Simulation summary

SnGe3O8 (Cmmm) by HSE -> calculated smallest direct band-gap energy E_g,dir 3.27 eV, calculated band gap in the presence of spin-orbit coupling 3.27 eV
Cu2Th3S7 (P21/c) by HSE -> calculated smallest direct band-gap energy E_g,dir 2.21 eV, calculated band gap in the presence of spin-orbit coupling 2.20 eV
La5YSc4Al5SiO23N (C2) by HSE -> calculated smallest direct band-gap energy E_g,dir 3.65 eV, calculated band gap in the presence of spin-orbit coupling 3.61 eV
Ba3Sr9Bi4I12 (Pm-3n) by r2SCAN+rVV10 -> calculated smallest direct band-gap energy E_g,dir 1.23 eV
Y2AlIrMo2O12 (P21) by HSE -> calculated smallest direct band-gap energy E_g,dir 1.88 eV
(SF6)(F2) (C2/m) by HSE -> calculated smallest direct band-gap energy E_g,dir 6.38 eV
AsTeS2 (P1) by HSE -> calculated smallest direct band-gap energy E_g,dir 1.59 eV
Ge2TeS3 (Cmm2) by HSE -> calculated smallest direct band-gap energy E_g,dir 0.65 eV, calculated band gap in the presence of spin-orbit coupling 0.69 eV
Ba2CrS4 (P21/m) by HSE -> calculated smallest direct band-gap energy E_g,dir 1.97 eV, calculated band gap in the presence of spin-orbit coupling 1.85 eV
MgBe3Te4 (Pmn21) by HSE -> calculated smallest direct band-gap energy E_g,dir 3.03 eV
BaWS4 (I41/acd) by HSE -> calculated smallest direct band-gap energy E_g,dir 2.85 eV
Sr3Ti2Ta2O12 (Pn-3m) by HSE -> calculated smallest direct band-gap energy E_g,dir 3.53 eV, theoretical density 6.26 g/cm³, formation energy ΔE_cp relative to the most competing phases 32 meV/atom
K2Zn2ZrS5 (C2/m) by HSE -> calculated smallest direct band-gap energy E_g,dir 1.53 eV, calculated band gap in the presence of spin-orbit coupling 1.50 eV
BaAg2SiSe3S (Cm) by r2SCAN+rVV10 -> calculated smallest direct band-gap energy E_g,dir 1.48 eV
Ba2Ti2Si3O12 (P213) by HSE -> calculated smallest direct band-gap energy E_g,dir 4.83 eV, calculated band gap in the presence of spin-orbit coupling 4.81 eV, theoretical density 4.31 g/cm³, formation energy ΔE_cp relative to the most competing phases 39 meV/atom
HgPtS2 (P21/c) by r²SCAN -> calculated smallest direct band-gap energy E_g,dir 1.67 eV
Cs2TeS2 (Cmc21) by HSE -> calculated smallest direct band-gap energy E_g,dir 2.10 eV, calculated band gap in the presence of spin-orbit coupling 2.06 eV
Be2SbI (Pna21) by HSE -> calculated smallest direct band-gap energy E_g,dir 2.60 eV
CuInMo2O8 (C2/m) by HSE -> calculated smallest direct band-gap energy E_g,dir 2.63 eV, calculated band gap in the presence of spin-orbit coupling 2.53 eV
lithium perrhenate (I41/acd) by HSE -> calculated smallest direct band-gap energy E_g,dir 5.58 eV
La3TaO7 (Pnma) by HSE -> calculated smallest direct band-gap energy E_g,dir 5.19 eV, calculated band gap in the presence of spin-orbit coupling 5.14 eV, theoretical density 7.08 g/cm³, formation energy ΔE_cp relative to the most competing phases -47 meV/atom [experiment: La3TaO7 (orthorhombic weberite, Cmcm): band gap 4.6 eV]
Li12Ge2S5 (R-3m) by r2SCANh -> calculated smallest direct band-gap energy E_g,dir 1.93 eV, calculated band gap in the presence of spin-orbit coupling 1.51 eV, theoretical density 2.14 g/cm³, formation energy ΔE_cp relative to the most competing phases 14 meV/atom
sodium tetrasilicate (P-1) by HSE -> calculated smallest direct band-gap energy E_g,dir 6.53 eV
K3NaSn2O6 (C2/m) by HSE -> calculated smallest direct band-gap energy E_g,dir 4.50 eV, calculated band gap in the presence of spin-orbit coupling 4.34 eV, theoretical density 4.62 g/cm³, formation energy ΔE_cp relative to the most competing phases -7 meV/atom